{"compound": "Sr5Rh6O18", "space_group": "Im-3", "method": "r2SCAN", "density [g/cm³]": 5.64, "energy above competing phases [meV/atom]": 127, "cohesive energy [eV/atom]": 4.77, "states at Fermi level [per eV per atom]": 0.09}
{"compound": "Cr8O21", "space_group": "P1", "method": "r2SCAN+U", "volume [Å³ per atom]": 14.0}